Calculations on Mo2Re intermetallic (space group Fmmm) with GGA-PBEsol yield a D(E) averaged from about 0.2 eV below to about 0.2 eV above E_F of 0.881 states/eV per atom and a ⟨v_F⟩ of 6.519 10⁵ m/s.
Calculations on the (110) face of IrNi2Cu intermetallic (space group Pmmm) (8.5 Å thick film) with WC yield a D(E) averaged from about 0.2 eV below to about 0.2 eV above E_F of 1.527 states/eV per atom, a spin polarisation in the vicinity of the Fermi level of -21.28 % and a maximum spin magnetic moment on a single atom of 0.430 μB.
With r²SCAN, we obtain for TaW2Ge2Si4 (space group Cm) a D(E) averaged from about 0.2 eV below to about 0.2 eV above E_F of 0.266 states/eV per atom.
With GGA-PBE, we obtain for the (100) face of titanium niobium nitride Ti4NbN5 (space group I4/m) (10.2 Å thick film) a D(E) averaged from about 0.2 eV below to about 0.2 eV above E_F of 0.432 states/eV per atom.
With GGA-PBEsol, we obtain for the (110) surface of FeCo3 (space group Pmmm) (8.0 Å film) a D(E) averaged from about 0.2 eV below to about 0.2 eV above E_F of 1.075 states/eV per atom, a spin polarisation in the vicinity of the Fermi level of -63.99 % and a maximum spin magnetic moment on a single atom of 2.711 μB.
Calculations on a (10-10) film of Ta2NbP3 (about 10 Å thick ({11-20} on the underlying hexagonal axes), with W for the outermost Ta) with GGA-PBEsol yield a D(E) averaged from about 0.2 eV below to about 0.2 eV above E_F of 0.638 states/eV per atom.
With AM05, we obtain for the (001) face of CoPt intermetallic (space group Pmma) (18.2 Å thick film) a D(E) averaged from about 0.2 eV below to about 0.2 eV above E_F of 1.152 states/eV per atom, a spin polarisation in the vicinity of the Fermi level of -63.85 % and a maximum spin magnetic moment on a single atom of 1.913 μB.
With LDA, we obtain for the strontium palladium phosphide SrPd2P2 (space group I4/mmm) a D(E) averaged from about 0.2 eV below to about 0.2 eV above E_F of 0.380 states/eV per atom.
Calculations on a 2D form of palladium tungsten oxide PdWO4 (space group Cmmm) (2-layer stack) with LDA (remark: doubtful) yield a D(E) averaged from about 0.2 eV below to about 0.2 eV above E_F of 0.284 states/eV per atom.
With GGA-PBEsol, we obtain for the (001) face of palladium monosilicide (PdSi) (space group P213) (9.8 Å thick film) a D(E) averaged from about 0.2 eV below to about 0.2 eV above E_F of 0.386 states/eV per atom.
Calculations on the (110) face of molybdenum ruthenium silicide MoRuSi (space group F-43m) (8.1 Å thick film) with r²SCAN yield a D(E) averaged from about 0.2 eV below to about 0.2 eV above E_F of 0.625 states/eV per atom.
With GGA-PBE, we obtain for the (100) face of Ag3Sn intermetallic (space group Pmmn) (7.1 Å thick film) a D(E) averaged from about 0.2 eV below to about 0.2 eV above E_F of 0.292 states/eV per atom.
With GGA-PBEsol, we obtain for the (010) face of TaW intermetallic (space group Cmmm) (13.9 Å thick film) a D(E) averaged from about 0.2 eV below to about 0.2 eV above E_F of 0.859 states/eV per atom.
Calculations on a 2D form of Sc2SeTe2 (space group R-3m) (3-layer stack) with LDA yield a D(E) averaged from about 0.2 eV below to about 0.2 eV above E_F of 0.125 states/eV per atom.
Calculations on the (010) face of TiTa intermetallic (space group Cmmm) (18.6 Å thick film) with vdW-DF-cx yield a D(E) averaged from about 0.2 eV below to about 0.2 eV above E_F of 1.800 states/eV per atom.
With GGA-PBEsol, we obtain for the (11-20) face of sodium manganese nitride Na2MnN2 (space group P-3m1) (5.9 Å thick film) (remark: doubtful) a D(E) averaged from about 0.2 eV below to about 0.2 eV above E_F of 0.364 states/eV per atom, a spin polarisation in the vicinity of the Fermi level of -43.07 % and a maximum spin magnetic moment on a single atom of 1.834 μB.
Calculations on the (11-20) face of zirconium titanium vanadium nitride ZrTiVN3 (space group P3m1) (4.6 Å thick film) with r²SCAN yield a D(E) averaged from about 0.2 eV below to about 0.2 eV above E_F of 0.510 states/eV per atom.
Calculations on the (11-20) face of RuCoAl4 intermetallic (space group R-3m) (4.1 Å thick film) with GGA-PBEsol yield a D(E) averaged from about 0.2 eV below to about 0.2 eV above E_F of 0.591 states/eV per atom.
Calculations on the (11-20) surface of IrPd (space group R-3m) (6.8 Å film) with GGA-PBEsol yield a D(E) averaged from about 0.2 eV below to about 0.2 eV above E_F of 1.760 states/eV per atom.
Calculations on iron selenide (FeSe) (space group P4/nmm) with LDA (remark: doubtful) yield a D(E) averaged from about 0.2 eV below to about 0.2 eV above E_F of 0.747 states/eV per atom and a ⟨v_F⟩ of 2.532 10⁵ m/s.
With GGA-PBEsol, we obtain for the (100) face of IrNiGaBi intermetallic (space group Pmn21) (3.9 Å thick film) a D(E) averaged from about 0.2 eV below to about 0.2 eV above E_F of 0.610 states/eV per atom.
With GGA-PBEsol, we obtain for the (100) face of Ag2NiSn intermetallic (space group P4/nmm) (8.3 Å thick film) (remark: doubtful) a D(E) averaged from about 0.2 eV below to about 0.2 eV above E_F of 0.378 states/eV per atom.
Calculations on the zirconium nickel germanide ZrNiGe2 (space group Pmn21) with GGA-PBEsol yield a D(E) averaged from about 0.2 eV below to about 0.2 eV above E_F of 0.392 states/eV per atom.
With r2SCAN+SOC, we obtain for the ordered WGe0.5Si1.5 (010) surface (space group Cmmm) (11.9 Å thick film) a D(E) averaged from about 0.2 eV below to about 0.2 eV above E_F of 0.370 states/eV per atom.
With LDA, we obtain for the Al2NP (11-20) surface (space group R-3m) (9.4 Å thick film) a D(E) averaged from about 0.2 eV below to about 0.2 eV above E_F of 0.141 states/eV per atom.
Calculations on the titanium vanadium aluminum carbide TiV3Al2C2 (space group P3m1) with revPBE yield a D(E) averaged from about 0.2 eV below to about 0.2 eV above E_F of 0.487 states/eV per atom.
With GGA-PBE, we obtain for the (001) face of tungsten molybdenum silicide W2MoSi6 (space group C2/m) (8.9 Å thick film) a D(E) averaged from about 0.2 eV below to about 0.2 eV above E_F of 0.490 states/eV per atom.
Calculations on a (001)-oriented film of hafnium vanadium germanide HfVGe (with a thickness of about 7 Å, orientation given in the ordered crystal's own axes) with GGA-PBE yield a D(E) averaged from about 0.2 eV below to about 0.2 eV above E_F of 0.758 states/eV per atom.
Calculations on ordered W0.5Mo0.5N (space group Pmm2) with GGA-PBEsol yield a D(E) averaged from about 0.2 eV below to about 0.2 eV above E_F of 0.517 states/eV per atom.
With LDA, we obtain for a 2D form of Janus PtSSe (space group P3m1) (3-layer stack) (remark: doubtful) a D(E) averaged from about 0.2 eV below to about 0.2 eV above E_F of 0.174 states/eV per atom.
Calculations on a (111)-oriented film of HfIr3 intermetallic (thickness ≈ 9 Å, Zr substituted for the outermost Hf) with revPBE yield a D(E) averaged from about 0.2 eV below to about 0.2 eV above E_F of 1.098 states/eV per atom.
With GGA-PBE, we obtain for CoPtAl2 intermetallic (space group Pmc21) a D(E) averaged from about 0.2 eV below to about 0.2 eV above E_F of 0.594 states/eV per atom.